Computed values

DFT (PBEsol) run on individual cobalt atom adsorbed on the (111) surface of rhodium under an equibiaxial compressive strain of 3% (remark: not checked against measurements) finished: lowest hopping diffusion barrier = 0.140 eV
RPBE run on nickel adatom on aluminum (110) (remark: the same calculation in r2SCAN+rVV10 missed its lab check on barriers; the adatom is metastable, as it's lower once it enters or rearranges the surface) finished: lowest hopping diffusion barrier = 0.620 eV, hopping diffusion barrier along the second easiest direction = 1.249 eV, surface exchange barrier = 0.470 eV
r2SCAN+rVV10 run on lone Al atom adsorbed on Mo(110) with both in-plane lattice constants expanded by 3% (remark: not checked against measurements) finished: lowest hopping diffusion barrier = 0.500 eV
DFT (PBEsol) run on nitrogen adatom on hafnium (0001) (remark: the same calculation in r2SCAN+rVV10 missed its lab check on barriers) finished: lowest hopping diffusion barrier = 0.972 eV